Computed values

| Formula | Symmetry | System | Theory | Remark | Result |
|---|---|---|---|---|---|
| amorphous HfO2 with 6.7 OH per nm², carrying the product of Ru(dmbd)(CO)3 → Ru(dmbd)(CO)2* + CO | - | H2 adsorbed, 1.19 nm² cell, gas at 10 Pa | transition-state theory on r2SCAN+rVV10 | not checked against measurements; one patch of a glass that a learned potential made; the precursor's own reaction is doubtful | common logarithm of the fraction of sites occupied by the intact molecule at equilibrium at 250 °C, disregarding reactions -7.8 |
| gas-phase reaction [InH]2 → 2 InH | - | - | ωB97M(2)//PBE0-D3(BJ) | not checked against measurements | dissociation enthalpy (T = 298 K) 113.0 kJ mol⁻¹ |
| neutral Cr atom interacting with a neutral Te atom in vacuum | - | lowest state found, E(AB) − E(A) − E(B) | scalar-relativistic ωB97M-V | not checked against measurements | interaction potential at an internuclear distance of 0.3 Å 7963.4 eV; interaction potential at an internuclear distance of 0.35 Å 5378.7 eV; interaction potential at an internuclear distance of 0.4 Å 3778.9 eV; interaction potential at an internuclear distance of 0.45 Å 2739.6 eV; interaction potential at an internuclear distance of 0.5 Å 2008.7 eV; interaction potential at an internuclear distance of 0.6 Å 1088.1 eV |
| adsorbate-free Rh(111) | - | C atom (bonded to 3 H and O) of intact adsorbed MeOH, surface coverage 1.01 nm⁻² | RPBE ΔSCF on r2SCAN+rVV10 geometries | not checked against measurements | core-level C 1s binding-energy shift (relative to C bonded to 3 H and O in gaseous MeOH, after adding the adsorbate-free surface's work function) -1.37 eV |
| gaseous CH2ClI⁺ | - | doublet, cation of: chloroiodomethane | ωB97X-D3(BJ) | - | vibrational zero-point energy 0.777 eV; min. harmonic vib. freq. 178 1/cm; largest harmonic wavenumber 3267 1/cm |
| H_i defect in amorphous Ga-Zn oxide, cation ratio Ga:Zn = 2:1 | - | averaged across sites | HISS | a learned potential made the glass; not checked against measurements | lowest single-hop barrier, charge +1, proton hopping to another O 0.83 eV; lowest E$_{b}$, metal-bound H → OH, single hop, charge -1 1.81 eV |
| gas-phase reaction InMe2F → InMeF + Me | - | - | PBE0-D3(BJ) | - | reactant In-C distance to the leaving group 2.132 Å; total Wiberg-Mayer bond order to the leaving ligand 0.86; inverse compliance constant of the breaking bond 201 N/m; QTAIM charge of the leaving ligand in the reactant -0.33 e; non-ZPE-corrected dissociation energy to fragments in their unrelaxed geometries 300 kJ mol⁻¹ |
| non-crystalline In–Ga–Zn oxide with [In]:[Ga]:[Zn] = 2:1:1 | - | In atom (bonded to 6 O; 3.37 Å from the defect) at an O vacancy holding two H (charge 0; as two H on metals; the missing O was bonded to 2 In and 2 Zn; nearest metals Zn at 2.0 Å, In at 2.1 Å, In at 2.2 Å, Zn at 2.5 Å and Zn at 3.4 Å) | LAK on r2SCAN geometries | such values missed their lab check, which had only other elements; a learned potential made the glass | ¹¹⁵In nuclear quadrupole coupling constant (C_Q) 191 MHz |
| the transition state in the aqueous cleavage of the Ta-O bond of TaO(OH)2-OTaO(OH)2 (a cluster model of Ta2O5) by acid hydrolysis with H3O⁺ | - | 2 further explicit waters, etchant at 1 mol/L, hydrolysis; at this point: Ta-O breaks | ωB97M-V/SMD//B3LYP-D4 | - | intrinsic atomic orbital partial charge on the central tantalum atom 2.07 e; IAO atomic charge on the departing O atom -0.79 e |
| single zirconium atom adsorbed on the Si/Zr-terminated (001) face of ZrSi in the CrB structure | - | without surface reconstruction | RPBE | the same calculation in r2SCAN missed its lab check on pure metals' adatoms; its lowest form is Zr on Si's site plus Si adatom; this ideal face wouldn't be stable in equilibrium | barrier height for migration along the [100] direction 2.32 eV; activation energy Q for [100] diffusion, formation plus migration, at exact stoichiometry and 300 °C 3.86 eV; migration barrier along [100] relative to the lowest metastable state on the path 1.76 eV; migration barrier perpendicular to [100] 2.32 eV; activation energy for diffusion perpendicular to [100] (formation + migration), stoichiometric crystal at 300 °C 3.86 eV; migration energy perpendicular to [100] referenced to the lowest metastable state on the path 1.76 eV |
| alpha-Al$_{2}$O$_{3}$ | R$\bar{3}$c | phosphorus dopant on an oxygen site (P$_{\mathrm{O}}$), charge 0, 1 unpaired e⁻, defect conc. 1E20/cm³ | PBEsol (partly with r2SCAN force constants) + T-matrix and Boltzmann transport | the same calculation in r2SCAN missed its lab check; leaves out scattering by the defect's spin or reorientation | ⟨τ$_{ph}$-def⁻¹⟩ at 2 THz (mass difference only) 0.025 ns⁻¹; ⟨τ$_{ph}$-def⁻¹⟩ at 3 THz (mass difference only) 0.14 ns⁻¹; ⟨τ$_{ph}$-def⁻¹⟩ at 4 THz (mass difference only) 0.49 ns⁻¹; ⟨τ$_{ph}$-def⁻¹⟩ at 6 THz (mass difference only) 4.1 ns⁻¹; ⟨τ$_{ph}$-def⁻¹⟩ at 8 THz (mass difference only) 14 ns⁻¹; ⟨τ$_{ph}$-def⁻¹⟩ at 12 THz (mass difference only) 27 ns⁻¹ |
| the aqueous cleavage of the Si-O bond of Si(OH)3-OSiH3 (a cluster model of SiO2) by HF | - | no further explicit waters, etchant at 1 mol/L, associative path | PBE0-D3(BJ)/SMD//B3LYP-D4 | this method missed its lab check; the change with temperature is unreliable | log₁₀(k$_{TST}$/s⁻¹) per bond (80 °C, [etchant] = 1 M) -2.7 |
| loss of a C atom from CNH$_{2}$* to the Co/Si-terminated CoSi(100) surface, leaving NH$_{2}$* + C* | - | - | r2SCAN+rVV10//rev-vdW-DF2 | the same calculation in rev-vdW-DF2 missed its lab check; the slab's lower magnetic state isn't used | forward barrier E$_{a}$,fwd, referenced to the adsorbed reactant 1.36 eV |
| reaction Mo((CH3)3CN)2(N(CH3)2)2* + H* → Mo((CH3)3CN)2(N(CH3)2)* + HN(CH3)2* on Mo(110) precovered with 9.1 H per nm² | - | cell cross-section 1.75 nm^2 | rev-vdW-DF2 | the barrier may be too low, as DFT didn't follow the whole path; DFT didn't follow the whole path | breaking Mo-N bond distance at the TS 2.27 Å; d$_{TS}$(N-H), forming bond 1.36 Å; ν$_{imag}$ of the transition state (magnitude, slab frozen) 1173 1/cm; total net Bader charge of the adsorbed species in the TS geometry -1.35 e; ZPE correction to E$_{a}$,fwd -0.02 eV |
| gas-phase ion-pair formation e⁻ + CS → C⁻ + S⁺ + e⁻ | - | - | r2SCAN-D4//ωB97X-D3(BJ) | not checked against measurements | thermodynamic threshold energy at 0 K 16.11 eV |
| non-crystalline In–Ga–Zn oxide with [In]:[Ga]:[Zn] = 1:4:1 | - | O atom (neighbours Ga at 1.83 Å (which has 4 O), Ga at 1.86 Å (3 O), Zn at 1.86 Å (4 O); 3.09 Å from the defect) at an O vacancy (charge +1; the missing O was bonded to 2 Ga and 1 Zn; nearest metals Zn at 1.8 Å, Ga at 1.8 Å, Ga at 2.3 Å, Zn at 3.5 Å and In at 3.6 Å) | LAK on r2SCAN geometries | not checked against measurements; a learned potential made the glass; this form is never the stable one in HSE06 | isotropic component of the ¹⁷O hyperfine tensor -62.4 MHz; principal ¹⁷O HFCC (smallest in magnitude) -52.4 MHz; ¹⁷O hyperfine principal value (intermediate in magnitude) -52.7 MHz; ¹⁷O hyperfine principal value (largest in magnitude) -82.1 MHz |
| amorphous indium zinc oxide with an atomic In:Zn ratio of 1:1 | - | In atom (bonded to 5 O; to 6 O without the defect; 2.69 Å from the defect) at an O vacancy (charge 0; the missing O was bonded to 3 In and 1 Zn; nearest metals Zn at 1.8 Å, In at 2.0 Å, In at 2.5 Å, In at 2.7 Å and Zn at 2.8 Å) | HSE06 on r2SCAN geometries | such values missed their lab check, which had only other elements; a learned potential made the glass; the sign means little, as η is near 1 | ¹¹⁵In nuclear quadrupole coupling constant (C_Q) 223 MHz |
| ZrO$_{2}$ | P4$_{2}$/nmc | boron interstitial (B$_{\mathrm{i}}$) | DD-RSH-CAM | - | B–O nearest-neighbour bond length for charge +3 1.47 Å; B–O nearest-neighbour bond length for charge -1 1.47 Å |
| bare AlN(10-10) | - | surface Al atom (bonded to 3 N, and to Cl of the adsorbate; level with the adsorbate-free surface's top heavy atom; Al-N 1.78 to 1.90 Å, Al-adsorbate Cl 2.36 Å; one of 2 alike) beside intact adsorbed HfCl4, coverage 1.08 per nm² | r2SCAN on r2SCAN+rVV10 geometries | - | Al Bader charge (ground state) 2.38 e; final-state partial charge on Al from Bader analysis, including the charge of the core hole 2.61 e |
| amorphous SiO2 with 4.1 OH per nm² | - | F atom (bonded to B; one of 2 alike) of intact adsorbed BF3, coverage 0.69 per nm² | HSE06 ΔSCF on r2SCAN+rVV10 geometries | its lab check passed, but had no case like this; one small patch, and a learned potential made the glass; the surface is metastable, as it has a lower form; at best metastable, as a reacted form is lower | F 1s XPS binding energy referred to the vacuum level of the surface before adsorption and calibrated to a single measured peak 692.23 eV |
| rutile cell of 8 TiO$_{2}$ formula units with substitution of 1 Al for Ti and 1 F for O | - | lowest-energy configuration found, (110) film coherently strained to SnO$_{2}$, space group P1 | DD-PBE0 on r2SCAN+rVV10 geometries | not checked against measurements | computed band gap E$_{g}$ 3.9 eV |
| cubic Sc$_{2}$O$_{3}$ | - | copper dopant on a scandium site (Cu$_{\mathrm{Sc}}$), substitutional site 8a, coordination number 6 with O ligands, mean bond length at the site 2.12 Å | HSE06 | this method missed its lab check | lower end of the stable charge-state range -2 e |
| bare TiN(100) | - | reaction Ru(dmbd)(CO)3 → Ru(CO)3* + dmbd* (Ru(dmbd)(CO)3 = tricarbonyl(2,3-dimethylbutadiene)ruthenium) at a full inhibitor layer of ethanol (bound by EtOH → C2H5O* + ½ H2; 6.7 per nm²), 1.78 nm² cell | rev-vdW-DF2//r2SCAN+rVV10 | not checked against measurements; from a constrained structure, not a true saddle | saddle-point energy relative to the isolated reactants 4.39 eV; activation barrier from the adsorbed state 4.77 eV; ΔE$_{TS}$ = E$_{TS}$(with inhibitor) − E$_{TS}$(without inhibitor), best site on each surface 4.88 eV |
| neutral Ne atom interacting with a neutral Na atom in vacuum | - | lowest electronic state found, classical scattering, repulsive part of the potential, vs. center-of-mass energy | scalar-relativistic Hartree-Fock | not checked against measurements | momentum-transport cross section for collisions at 100 eV 2.29 Å²; momentum-transport cross section for collisions at 300 eV 1.06 Å²; momentum-transport cross section for collisions at 1000 eV 0.438 Å²; momentum-transport cross section for collisions at 3000 eV 0.172 Å² |